| Crystal | Symmetry | System | Method | Calculated lowest direct bandgap [eV] | experiment |
|---|---|---|---|---|---|
| OsAl2 | I4/mmm | - | B3LYP | 2.32 | - |
| potassium silver indium selenide (K2AgIn3Se6) | C2/c | geometry: r2SCAN-rVV10 | r2SCAN0 | 3.03 | - |
| skutterudite CoAs3 | Im-3 | r2SCAN-optimized structure | HSE06 with spin-orbit coupling | 0.64 | band gap 0.18 eV (skutterudite, polycrystal, hot-pressed, thermal gap from resistivity) |
| Rb4Ge(P2Se6)2 | Pca21 | - | r2SCAN0 | 3.37 | - |